Calculated properties

Formula  Symmetry  Case  Method  Result
monoclinic hafnium(IV) oxide  -  tin–silicon defect pair (Sn(Hf)–Si(Hf)), charge +1, spin 1/2, about C1 symmetry, nucleus: Hf with 7 O at 2.04 to 2.21 Å, 2.18 Å from the atom with the most spin  r2SCAN on HSE06 geometries  net spin on the atom (in its Voronoi cell) -0.010 electrons
wurtzite AlN  P63mc  Hf on Al's site next to Si on Al's site, charge -1, spin 1/2, about Cs symmetry, nucleus: Hf with 5 N at 2.00 to 2.93 Å and 1 Si at 2.58 Å, part of the defect and with the most spin  PBEsol on HSE06 geometries  net spin on the atom (in its Voronoi cell) 0.338 electrons
hafnium zirconate (HfZrO₄)  Pc, No. 7  silver substitutional on hafnium, polar orthorhombic phase, Hf and Zr in alternate (001) planes, charge 0, spin 1/2, about C1 symmetry, nucleus: Ag with 5 O at 1.99 to 2.53 Å, part of the defect, 2.53 Å from the atom with the most spin  PBEsol on HSE06 geometries  net spin on the atom (in its Voronoi cell) 0.080 electrons
α-quartz silicon(IV) oxide  P3₂21, No. 154  copper–tin defect pair (Cuᵢ–Sn(Si)), charge +2, spin 1/2, about C1 symmetry, nucleus: Si with 4 O at 1.57 to 1.68 Å, 2.75 Å from the atom with the most spin  HSE06  net spin on the atom (in its Voronoi cell) 0.000 electrons; net d spin on the atom (in its PAW sphere) -0.001 electrons